Simulation summary

Q: What does DFT-PBEsol give for GaAl3Sb4 (I-42m) (remark: without LO-TO splitting)?
A: The highest-frequency Γ mode without LO–TO splitting is 327 cm⁻¹.

Task: estimate the DFT-r2SCAN result for Cs2NaRhCl6 (P-3m1) (remark: without LO-TO splitting).
Answer: highest-frequency Γ mode without LO–TO splitting 304 cm⁻¹